1. CaCrP [No. 129]: r²SCAN+rVV10 formation energy per atom -0.9 eV per atom
2. K4MnO3I2 [No. 12]: r²SCAN+rVV10 formation energy per atom -1.8 eV per atom
3. Rb2Pt7 [No. 164]: r²SCAN formation energy per atom 0.2 eV per atom
4. Na2Sn2Te3 [I213]: r²SCAN+rVV10 formation energy per atom -0.6 eV per atom
5. LaAuSn [No. 216], no spin: PBE formation energy per atom -0.9 eV per atom
6. TlAl2F7 [No. 63]: r²SCAN+rVV10 formation energy per atom -3.5 eV per atom
7. brannerite-type CdV2O6: r²SCAN formation energy per atom -2.3 eV per atom
8. HfCuSi [No. 62]: PBE formation energy per atom -0.6 eV per atom
9. Mn2Ni2GeAs [P-6m2]: r²SCAN formation energy per atom -0.3 eV per atom
10. RbSrTaO4 [No. 129]: r²SCAN formation energy per atom -3.0 eV per atom
11. CsSi2O3N [No. 182]: r²SCAN+rVV10 formation energy per atom -2.4 eV per atom
12. Rb2SnBr5Cl [No. 8]: vdW-DF3-opt2 formation energy per atom -1.3 eV per atom
13. La3Pt2Sn3 [No. 63]: r²SCAN formation energy per atom -1.1 eV per atom
14. LaY2H4 [No. 166]: r²SCAN formation energy per atom -0.7 eV per atom
15. Ta3O7F [No. 44]: r²SCAN formation energy per atom -3.1 eV per atom
16. Ca3Sc2Si3O12 [No. 230]: r²SCAN formation energy per atom -3.5 eV per atom
17. TmPd2Si2 [No. 139]: PBE formation energy per atom -0.9 eV per atom
18. CeY3S6 [No. 11]: r²SCAN formation energy per atom -2.4 eV per atom
19. BaSrSbF [P21/c], no spin: r²SCAN+rVV10 formation energy per atom -2.4 eV per atom
20. TlCdCl3 [Pnma]: r²SCAN formation energy per atom -1.3 eV per atom
21. MnCo2 [No. 139]: PBE formation energy per atom 0.0 eV per atom
22. FeScO2 [No. 166]: r²SCAN+U formation energy per atom -2.6 eV per atom
23. Ag2SnAs2O6 [P-3m1]: r²SCAN formation energy per atom -1.1 eV per atom
24. Y2Fe8Co9 [R-3m]: r²SCAN formation energy per atom -0.1 eV per atom